First-principles data

We ran r²SCAN on YSc2B6 (space group P6/mmm) and found that its shear modulus is 186.3 GPa and its Young's modulus of elasticity is 418 GPa.